First-principles data

| Formula | Symmetry | Case | Functional | Remark | Result |
|---|---|---|---|---|---|
| Cu | Fm-3m, no. 225 | (111) cleavage through a layer of substitutional Zr on Cu sites, zirconium sheet concentration 4.52/nm², equivalent to 1 in every 4 primitive planar cells, neutral supercell, split at an interlayer distance of 2.06 Å | PBEsol on rescaled r²SCAN geometries | not checked against measurements | rigid ΔW_sep per Zr atom (doped minus pure crystal) -0.38 eV; rigid-block cohesive strength estimated at the separation of maximum traction in r2SCAN 21.3 GPa; relative change in maximum cleavage stress with respect to the pristine crystal, estimated at the separation where the r²SCAN traction peaks -10.1 % |
| Ir(111)-(2×2) with 0.25 ML of O in fcc sites | - | surface Ir atom (bonded to 9 Ir, and to O of the adsorbate; 1.2 Å below the adsorbate-free surface's top heavy atom; one of 2 alike) beside intact adsorbed RuO4, areal coverage of 0.98 per square nanometer | r²SCAN on r²SCAN+rVV10 geometries | a bond of the surface opens | atoms-in-molecules (AIM) charge on Ir in the ground state 0.25 e; final-state partial charge on Ir from Bader analysis, including the charge of the core hole 0.07 e; spread of the Ir 4f7/2 initial-state shifts across like atoms (highest minus lowest) 0.11 eV |